Simulation summary

With HSE06, we obtain for a (001) film of Lu2ZrO5 (thickness t ≈ 11 Å (ordered-cell indices), Sc substitution at the outermost Lu sites) an ionization potential of 6.24 eV.
With HSE12+SOC, we obtain for the (10-10) face of trigonal Hf2VN3 in P-3m1 (10.8 Å thick film) (remark: doubtful) an ionization potential of 3.68 eV.